First-principles data

With strained cells' levels (r²SCAN, without spin-orbit coupling), we obtain for Cu3Ga3Te4Se2 (C2) a deformation potential Ξ of the conduction band of 6.3 eV. With r²SCAN+rVV10, we obtain for wurtz-stannite Cu₂MgSiSe₄ a calculated band gap Eg of 1.4 eV.